compound, symmetry, system, functional, distance from zirconium to the furthest atom in its first coordination sphere [Å], out-of-plane strain ε⊥ for the (001) orientation [%]
zirconium trisulfide, #11, "(001) biaxial strain, ε = -2.4%", r²SCAN+D3(BJ), 2.672, 1.389